DFT results

Crystal	Space group	Functional	Remark	Result
La3PdCu2In3	P-62m	DFT-r2SCAN	-	11 component of the elastic stiffness tensor in Voigt notation 97.6 GPa; 12 component of the elastic stiffness tensor in Voigt notation 42.3 GPa; 13 component of the elastic stiffness tensor in Voigt notation 69.3 GPa; 33 component of the elastic stiffness tensor in Voigt notation 90.9 GPa; 44 component of the elastic stiffness tensor in Voigt notation 42.5 GPa
monoclinic V4TiTlS8	C2/m	DFT-r2SCAN	-	average volume per atom 18.6 Å³ per atom
Ir3Zn5	Cmmm	DFT-r2SCAN	metallic, and in good metals electrons carry most of the heat	K/G 2.95; speed of longitudinal sound waves 4.53 km/s; transverse elastic wave velocity vt 2.19 km/s; average sound speed v_avg 2.46 km/s; Debye temperature (ΘD) 306 K; κL,min 0.87 W/mK
monoclinic NpLi3S4	P2/c	DFT-HSE06	-	calculated bandgap 0.99 eV
triclinic Mn5O9F	P1	r²SCAN+U+rVV10	-	formation enthalpy -1.83 eV/atom
orthorhombic RuMnY	Imma	DFT-r2SCAN	-	4d orbital population per Y atom (occupied states) 2.2; normalized first moment of the occupied Y 4d projected density of states about EF -1.99 eV; 3d orbital population per Mn atom (occupied states) 5.5; normalized first moment of the occupied Mn 3d projected density of states about EF -2.99 eV; 4d orbital population per Ru atom (occupied states) 7.5; normalized first moment of the occupied Ru 4d projected density of states about EF -2.07 eV
AlNbBr8	Cmcm	r²SCAN+rVV10	-	electron density-of-states effective mass 6.4 m_e; effective density of states in the conduction band at 300 K 4e+20 cm^-3; energy of the next conduction band above the lowest one 0.00 eV; hole mass 2.4 m_e; valence-band density-of-states effective mass 2.3 m_e; 300 K effective density of valence-band states NV 8.8e+19 cm^-3
trigonal MnCaTeO6	P-31c	r²SCAN+U	-	band gap pressure coefficient 21.9 meV/GPa; calculated dE_g/d ln V -2.33 eV; calculated dE_g^dir/d ln V -2.35 eV; log-log slope of magnetic moment versus volume 0.25; bulk modulus B 106 GPa
tetragonal Co4MgGe6	I-42m	DFT-r2SCAN	-	mean ε2 over 800–2500 nm (interband only, no Drude term) 17
monoclinic PuZnBaO5	C2/c	DFT-r2SCAN	-	size of the spin moment per plutonium atom with spin-orbit interaction included 1.86 Bohr magnetons
monoclinic C12H21NO	P21	r²SCAN+rVV10 shifted to the HSE06 gap	-	n(589 nm) at 18° from c 1.62; n (E ∥ b, λ = 589 nm) 1.62; n (λ = 589 nm, E at 30° to a) 1.68
orthorhombic CoMgBO4	Pnma	r²SCAN+U	-	mean net atomic charge of Mg from Bader analysis 1.77 e; mean net atomic charge of Co from Bader analysis 1.50 e; mean net atomic charge of B from Bader analysis 2.42 e; mean net atomic charge of O from Bader analysis -1.42 e
monoclinic Sn2BeF6	C2/c	r²SCAN+rVV10	-	valence-band density-of-states effective mass 8.5 m_e; 300 K effective density of valence-band states NV 6.2e+20 cm^-3; energy separation between the two highest valence bands 0.00 eV
rhombohedral U3RhCs2O12	R-3m	DFT-r2SCAN	-	largest sphere-integrated spin magnetisation 0.50 Bohr magnetons
hexagonal MoMnN2	P63/mmc	DFT-r2SCAN	-	mean net atomic charge of Mn from Bader analysis 1.40 e; mean net atomic charge of Mo from Bader analysis 1.68 e; mean net atomic charge of N from Bader analysis -1.54 e
orthorhombic GaPd4Si	Pnma	DFT-r2SCAN	-	mean net atomic charge of Pd from Bader analysis -0.37 e; mean net atomic charge of Ga from Bader analysis 0.59 e; mean net atomic charge of Si from Bader analysis 0.87 e
cubic KCs2AsCl6	Fm-3m	r²SCAN+rVV10	-	4p orbital population per As atom (occupied states) 2.2; 3p orbital population per Cl atom (occupied states) 5.6; normalized first moment of the occupied Cl 3p projected density of states about the VBM -1.87 eV
rhombohedral PbCs6Cl8	R-3	r²SCAN+rVV10	-	conduction-band effective mass 2.70 m_e
monoclinic ZrInSr2O6	P21/c	DFT-r2SCAN	-	Sr 4d partial density of states at the Fermi level per eV per Sr atom 0.049; In 5s partial density of states at the Fermi level per eV per In atom 0.004; In 5p partial density of states at the Fermi level per eV per In atom 0.011; Zr 4d partial density of states at the Fermi level per eV per Zr atom 0.031; O 2p partial density of states at the Fermi level per eV per O atom 1.04
hexagonal PdRh5Ti3	P63/mcm	DFT-r2SCAN	-	mean ε2 over 800–2500 nm (interband only, no Drude term) 28
rhombohedral AgBaB9O15	R3c	DFT-r2SCAN	-	K0 60 GPa
monoclinic Mo7W5	C2/m	DFT-r2SCAN	-	imaginary dielectric function ε2 (interband only) at 0.5 eV 24; imaginary dielectric function ε2 (interband only) at 0.75 eV 24; imaginary dielectric function ε2 (interband only) at 1 eV 21; imaginary dielectric function ε2 (interband only) at 1.25 eV 18; imaginary dielectric function ε2 (interband only) at 1.5 eV 20; imaginary dielectric function ε2 (interband only) at 2 eV 29
tetragonal Co2CrV	P4/mmm	DFT-r2SCAN	-	450 nm reflectance 59 %; 550 nm reflectance 59 %; 633 nm reflectance 57 %; 650 nm reflectance 57 %
C15H19NO2S	P-1	r²SCAN+rVV10	-	calculated smallest direct band-gap energy Eg,dir 3.80 eV
monoclinic ZnAu8Ag2	C2/m	DFT-r2SCAN	-	average Bader volume of Ag 15.5 Å^3; average Bader volume of Au 18.3 Å^3; average Bader volume of Zn 11.5 Å^3
tetragonal AgPdHf	P4/nmm	DFT-r2SCAN	-	calculated bandgap 0.00 eV
monoclinic C12H14O6	P21/c	r²SCAN+rVV10	-	conduction-band effective mass 2.80 m_e
tetragonal CuNi3	I4/mmm	DFT-r2SCAN	-	imaginary dielectric function ε2 (interband only) at 3 eV 9.9; imaginary dielectric function ε2 (interband only) at 5 eV 4.4
NdCoSi	P4/nmm	DFT-r2SCAN	-	5d orbital population per Nd atom (occupied states) 2.4; normalized first moment of the occupied Nd 5d projected density of states about EF -2.07 eV; 3d orbital population per Co atom (occupied states) 7.9; normalized first moment of the occupied Co 3d projected density of states about EF -2.09 eV; 3p orbital population per Si atom (occupied states) 3.0; normalized first moment of the occupied Si 3p projected density of states about EF -3.05 eV
NiCo2Te4	C2/m	DFT-r2SCAN	-	resistivity × MFP, worst axis 44.7 ×10⁻¹⁶ Ω m²
triclinic Y2CuS2O14Te2	P-1	DFT-r2SCAN	-	effective hole mass along a direction 11 degrees from the crystallographic b axis 46 m_e
tetragonal Zn4Pt2Rh	I4/mmm	DFT-r2SCAN	-	volume-normalized absorption cross section of a small nanosphere in water (400–700 nm) 18 μm²/μm³; volume-normalized absorption cross section of a small nanosphere in water (700–1350 nm) 5.1 μm²/μm³